Simulation summary

With DFT-r2SCAN, we obtain for slip by 1/2[110] on (001) in ZnSe (space group F-43m) (between atomic planes 1.42 Å apart) (remark: not checked against measurements) a unstable stacking fault energy (relaxed only along the normal) of 1735 mJ/m², a fraction of the slip at the energy's maximum (relaxed only along the normal) of 0.5 and a greatest restoring stress (relaxed only along the normal) of 14.76 GPa.
Calculations on 1/3[-1-123](11-22) slip in cadmium sulfide (space group P63mc) (between atomic planes 1.34 Å apart) with DFT-r2SCAN (remark: not checked against measurements) yield a unstable stacking fault energy (also relaxed sideways) of 892 mJ/m² and a fraction of the slip at the energy's maximum (also relaxed sideways) of 0.73.
With LDA on r2SCAN geometries, we obtain for 1/3[-12-10](10-10) slip in zinc oxide (space group P63mc) (between atomic planes 1.85 Å apart, under 2% tensile biaxial strain in the plane) (remark: not checked against measurements) a unstable stacking fault energy (relaxed only along the normal) of 1303 mJ/m².
With LDA on r2SCAN geometries, we obtain for 1/2[1-10](110) slip in gallium antimonide (space group F-43m) (remark: not checked against measurements) a unstable stacking fault energy (also relaxed sideways) of 915 mJ/m².